DFT results

Within DD-PBE0, F on O's site in amorphous InGaZnO4 (at an O site originally bonded to Ga at 1.90 Å, Zn at 2.13 Å, In at 2.18 Å, In at 2.25 Å) (remark: a learned potential made the glass; not checked against measurements; one site in one model; one of its charges may have a lower form) is found to have a (1−/1+) level's depth below the conduction band minimum of -0.20 eV.

Within hybrid DFT (HSE06), the F_O defect in a-In-Ga-Zn-O with a cation ratio of In:Ga:Zn = 5:1:3 (original local environment of the O site: 1 Ga at 1.92 Å, 1 Zn at 2.14 Å, 2 In at 2.26 and 2.28 Å) (remark: a learned potential made the glass; not checked against measurements; one site in one model; one of its charges may have a lower form) is found to have a (1−/1+) level's depth below the conduction band minimum of -0.92 eV.